{"compound": "Ag2HgSiSe4", "space_group": "I-42m", "system": "+6.75% shear strain between [110] and [001]", "method": "HISS", "calculated smallest direct gap [eV]": 1.440, "energy relative to the unstrained cell [meV/atom]": 7.755, "shear stress [GPa]": 1.425}
{"compound": "Mg₃BN₃", "space_group": "P6₃/m", "method": "DFT-PBEsol", "static dielectric constant": 12.3}
{"compound": "FrTl2Cl3", "space_group": "I4/mmm", "method": "DD-PBE0", "calculated band gap [eV]": 5.20}
{"compound": "Co4Pt2Ni2Al3Si", "space_group": "Fmm2", "method": "PET-OMat-S (machine-learned potential)", "formation energy [eV per atom]": -0.16}
{"compound": "HfAuCu₄", "space_group": "F-43m", "system": "+2% biaxial strain in the (001) plane, other dimensions held", "method": "hybrid DFT (HSE06)", "lowest optical phonon at the zone centre (negative if imaginary) [cm⁻¹]": 83.08}
{"compound": "Mg₂Cd₃SeS₄", "space_group": "Cm", "method": "WC", "remark": "doubtful: it includes the strain energy of another functional's geometry", "energy of mixing from Mg2Cd3Se5 and Mg2Cd3S5 in the Cm structure [meV/atom]": 10.82}
{"compound": "Cd₃Hg₃Se₅Te", "space_group": "P3m1", "method": "N12", "shear modulus (Hill average) [GPa]": 15.19, "Young's modulus (Hill average) [GPa]": 40.99, "elastic constant C11 [GPa]": 70.42, "elastic constant C12 [GPa]": 35.34, "elastic constant C13 [GPa]": 30.45, "elastic constant C33 [GPa]": 74.63}
{"compound": "MgGa", "space_group": "P-6m2", "method": "hybrid DFT (HSE06)", "density of states within about 0.2 eV of the Fermi level [states/eV per atom]": 0.323, "mean Fermi velocity [10⁵ m/s]": 13.51}